Simulation summary

[r2SCAN meta-GGA] Mg4Ag3 (space group R-3), neutral Ag vacancy (V_Ag), 28-atom simulation cell (remark: doubtful: the result may have an error that comes from the set-up or the analysis): average nearest-neighbor outward relaxation at the defect site = -0.023 angstrom
[r2SCAN meta-GGA] Y3Rh9Sn3Si2 (space group P-62m), neutral Si vacancy (V_Si), 34-atom simulation cell: average nearest-neighbor outward relaxation at the defect site = 0.042 angstrom, largest displacement of a host atom = 0.235 angstrom
[DFT (PBEsol)] SrGa6 (space group P4/mmm), neutral Ga vacancy (V_Ga) (3-fold site), 28-atom simulation cell: average nearest-neighbor outward relaxation at the defect site = -0.502 angstrom, largest displacement of a host atom = 1.000 angstrom
[r2SCAN meta-GGA] Mg3Y3Pt2Al (space group P31m), neutral Mg-on-Al antisite (Mg_Al), 54-atom simulation cell: average nearest-neighbor outward relaxation at the defect site = 0.066 angstrom, largest displacement of a host atom = 0.089 angstrom
[r2SCAN meta-GGA] CrPd14Te (space group P4/mmm), neutral Te-on-Pd antisite (Te_Pd) (site 1 of 5), 32-atom simulation cell: average nearest-neighbor outward relaxation at the defect site = 0.014 angstrom, largest displacement of a host atom = 0.042 angstrom
[r2SCAN meta-GGA] RbCuCl3 (rubidium copper trichloride) (space group I4/mmm), neutral Cl vacancy (V_Cl) (6-fold site), 40-atom simulation cell: average nearest-neighbor outward relaxation at the defect site = 0.120 angstrom, largest displacement of a host atom = 0.411 angstrom
[r2SCAN meta-GGA] Y2Au4Zn5 (space group Fmmm), neutral Au-on-Zn antisite (site 3 of 3), 33-atom cell: average nearest-neighbor outward relaxation at the defect site = 0.087 angstrom, largest displacement of a host atom = 0.140 angstrom
[r2SCAN meta-GGA] Hf2ZrRhAu2Al3 (space group Amm2), neutral Hf-on-Al antisite (Hf_Al) (site 2 of 2), 36-atom simulation cell: average nearest-neighbor outward relaxation at the defect site = 0.058 angstrom, largest displacement of a host atom = 0.102 angstrom